Calculated properties

ErLu2Fe9 (R-3m) was studied in r2SCAN, where its shear elastic modulus equals 59 GPa and its modulus of elasticity equals 152 GPa.